| Compound | System | Functional | Remark | Reaction threshold energy from thermochemistry at 0 K [eV] |
|---|---|---|---|---|
| ReO2Br⁺ + O + 2e⁻ channel in electron ionization of gaseous ReO3Br | - | r2SCAN-D4//ωB97X-D3(BJ) | not checked against measurements | 15.76 |
| gas-phase dissociative ionization e⁻ + ZrCl(OMe)3 → ZrCl(OMe)2 + OCH3⁺ (rearranged) + 2 e⁻ | - | B2GP-PLYP-D3(BJ)//ωB97X-D3(BJ) | not checked against measurements | 12.14 |
| dissociative electron ionisation of an isolated CoCl2(C2H4) molecule giving neutral CoCl(C2H4), Cl⁺ and 2 outgoing electrons | - | CCSD(T)//ωB97X-D3(BJ) | not checked against measurements | 15.87 |
| dissociative attachment process e + IrFCl → F + IrCl⁻ in the gas phase | - | B2GP-PLYP-D3(BJ)//ωB97X-D3(BJ) | not checked against measurements; a ground state's spin is unsure | 2.71 |
| dipolar dissociation (DD) channel e⁻ + PCl3 → Cl⁻ + [PCl2]⁺ + e⁻ (gas phase) | - | B2GP-PLYP-D3(BJ)//ωB97X-D3(BJ) | not checked against measurements | 8.27 |
| dissociative attachment process e + SiOF(OH) → O⁻ + SiF(OH) in the gas phase | - | PBE0-D3(BJ)//ωB97X-D3(BJ) | not checked against measurements | 3.99 |
| gas-phase EI fragmentation pathway RhH(PF3)4 + e⁻ → [RhH(PF3)3]⁺ + PF3 + 2e⁻ | - | r2SCAN-D4//ωB97X-D3(BJ) | not checked against measurements | 9.84 |
| gas-phase dissociative ionization e⁻ + SeHMe → SeMe⁺ + H + 2 e⁻ | - | PBE0-D3(BJ)//ωB97X-D3(BJ) | not checked against measurements | 11.89 |
| the gas-phase dissociative ionization e⁻ + ClCN → CCl + N⁺ + 2 e⁻ | parent molecule: cyanogen chloride | B2GP-PLYP-D3(BJ)//ωB97X-D3(BJ) | this method's mean absolute error is over its lab check's limit | 22.41 |
| dissociative electron ionisation of an isolated MoFCl2 molecule giving neutral MoFCl, Cl⁺ and 2 outgoing electrons | - | CCSD(T)//ωB97X-D3(BJ) | not checked against measurements | 16.93 |
| W(CF3)Cl4⁺ + Cl + 2e⁻ channel in electron ionization of gaseous W(CF3)Cl5 | - | B2GP-PLYP-D3(BJ)//ωB97X-D3(BJ) | not checked against measurements | 10.65 |
| gas-phase dissociative electron attachment e⁻ + SiMe(NH2) → SiMe + NH2⁻ | - | CCSD(T)//ωB97X-D3(BJ) | not checked against measurements | 3.78 |
| dissociative attachment process e + TaCl5(C2H4) → Cl⁻ + TaCl4(C2H4) in the gas phase | - | ωB97M-V//ωB97X-D3(BJ) | not checked against measurements | -0.19 |
| gas-phase dissociative electron attachment e⁻ + AlH2(OMe) → AlH(OMe)⁻ + H | - | B2GP-PLYP-D3(BJ)//ωB97X-D3(BJ) | not checked against measurements | 2.49 |
| capture of a free electron by vapor-phase FeI2(CO) with dissociation to FeI2⁻ + CO | - | B2GP-PLYP-D3(BJ)//ωB97X-D3(BJ) | not checked against measurements | -1.90 |
| dipolar dissociation (DD) channel e⁻ + Ta(O)H → O⁻ + [TaH]⁺ + e⁻ (gas phase) | - | CCSD(T)//ωB97X-D3(BJ) | not checked against measurements; a ground state's spin is unsure | 13.92 |
| gas-phase ion-pair formation e⁻ + MoO2(NMe2)2 → MoO2(NMe2)⁻ + NMe2⁺ + e⁻ | - | r2SCAN-D4//ωB97X-D3(BJ) | not checked against measurements; a ground state's spin is unsure; the ion is taken intact, though it has a lower isomer | 10.56 |
| gas-phase dissociative ionization e⁻ + Hf(NH2)2(NMe2) → Hf(NH2)(NMe2)⁺ + NH2 + 2 e⁻ | - | CCSD(T)//ωB97X-D3(BJ) | not checked against measurements | 10.37 |
| gas-phase ion-pair formation e⁻ + Hdmap → CH3CH(CH2)OH⁺ (rearranged) + NMe2⁻ + e⁻ | parent molecule: 1-dimethylamino-2-propanol | r2SCAN-D4//ωB97X-D3(BJ) | not checked against measurements | 8.43 |
| the gas-phase dissociative ionization e⁻ + RuF2(CO)4 → RuF(CO)4 + F⁺ + 2 e⁻ | - | B2GP-PLYP-D3(BJ)//ωB97X-D3(BJ) | not checked against measurements | 21.17 |
| dissociative attachment process e + IrOF → O + IrF⁻ in the gas phase | - | CCSD(T)//ωB97X-D3(BJ) | not checked against measurements; some of this molecule's thresholds have a large triples correction | 4.22 |
| gas-phase dissociative electron attachment e⁻ + InMe(Me-amd) → In(Me-amd) + CH3⁻ | Me-amd: N,N'-dimethylacetamidinato | B2GP-PLYP-D3(BJ)//ωB97X-D3(BJ) | not checked against measurements | 0.85 |
| gas-phase dissociative ionization e⁻ + PtMe(cod) → PtMe⁺ + cod + 2 e⁻ | cod: 1,5-cyclooctadiene | r2SCAN-D4//ωB97X-D3(BJ) | not checked against measurements; lacks the spin-orbit correction | 11.58 |
| gas-phase dissociative electron attachment e⁻ + Si(OH)(OMe)3 → Si(OH)(OMe)2 + OCH3⁻ | - | B2GP-PLYP-D3(BJ)//ωB97X-D3(BJ) | not checked against measurements | 3.81 |